DFT results

| Formula | Symmetry | Method | Calculated band gap [eV] |
|---|---|---|---|
| Li3PS4 (lithium orthothiophosphate) | I-42m | HSE06 | 4.04 |